Calculated properties

Q: What does transition-state theory on HSE06-D3(BJ)//r2SCAN+rVV10 give for the etch step (*N)SiF3 + HF(g) + NH3(g) → *NH + NH3(g) + SiF4(g) (HF breaking the last Si-N back bond, with NH3 as the proton's relay; once the site has reacted with 2 HF) on β-Si3N4(0001) with 6.0 OH and 6.0 NH per nm² (1.50 nm² cell) (remark: r2SCAN+rVV10 missed its lab check on barriers; a higher saddle may lie on the way; a proton is already shared or passed in the adsorbed state; the adsorbed state has already changed a bond; the surface is metastable, as it has a lower form)?
A: The log₁₀ of the surface reaction rate constant k (s⁻¹) from the adsorbed state at 25 °C is -10.3 and the log₁₀ of the surface reaction rate constant k (s⁻¹) from the adsorbed state at 250 °C is -0.5.

Q: What does transition-state theory on r2SCAN+rVV10 give for the reaction O-H* + O-Zr(OH)3* → (O)2Zr(OH)2* + H2O (condensation; following O-H* + ZrCl4 → O-ZrCl3* + HCl and then O-ZrCl3* + H2O → O-ZrCl2(OH)* + HCl and then O-ZrCl2(OH)* + H2O → O-ZrCl(OH)2* + HCl and then O-ZrCl(OH)2* + H2O → O-Zr(OH)3* + HCl; the grafted Zr is bonded to one O and one OH of the surface) on amorphous SiO2 with 4.1 OH per nm² (1.45 nm² cell) (remark: not checked against measurements; may be largely strain; one patch of a glass that a learned potential made; the products lie above the transition state)?
A: The log₁₀(k/s⁻¹) for barrier crossing at 100 °C is 8.4, the log₁₀(k/s⁻¹) for barrier crossing at 200 °C is 9.3, the log₁₀(k/s⁻¹) for barrier crossing at 300 °C is 9.9 and the log₁₀(k/s⁻¹) for barrier crossing at 400 °C is 10.3.

Task: estimate the transition-state theory on RPBE//r2SCAN+rVV10 result for the etch step (*Ge)2(*GeH)Ge(SH) + HF(g) + HF(g) → (*Ge)2GeF(SH) + *GeH2 + HF(g) (HF breaking the Ge-Ge dimer bond, with a second HF as the proton's relay) on SH,H-co-terminated Ge(100)-(2×1), one SH and one H per dimer, with same-side placement of every SH in the row (initial-state site: d(Ge–S) = 2.26 Å, d(Ge–Ge) = 2.45, 2.46, 2.50 Å, cell area 1.28 nm²) (remark: r2SCAN+rVV10 missed its lab check on barriers; the relay never takes the proton).
Answer: log10 k (k in s⁻¹) at 25 °C, starting from the adsorbed state -10.8

Task: estimate the transition-state theory on RPBE//r2SCAN+rVV10 result for the reaction CH3* + H* → CH4(g) (recombinative desorption) at two bonded surface atoms (In-CH3 and As-H) on otherwise bare GaAs(110) (surface cell area 1.35 nm²) (remark: r2SCAN+rVV10 missed its lab check on barriers; a higher saddle may lie on the way).
Answer: log10 of the rate constant in s⁻¹ at 400 °C 1.9, log10 of the rate constant in s⁻¹ at 550 °C 3.9 and log10 of the rate constant in s⁻¹ at 700 °C 5.3